Simulation summary

crystal & symmetry & case & functional & remark & defect formation enthalpy ΔHf [eV] \\
\hline
orthorhombic Sc3PtC & Imma & neutral Sc-on-Pt antisite defect, 30-site supercell, all Δμ = 0 relative to the elemental phases & HSE06 & doubtful: it includes the strain energy of another functional's geometry & 3.73 \\